Calculated properties

When bromine on the selenium site (Br_Se) in Zr2As3Se (No. 99) (1-in-4 replacement) is calculated with r2SCAN meta-GGA, the near-Fermi-level density of states (DOS, window half-width ≈ 0.4 eV) is 0.247 states/eV per atom.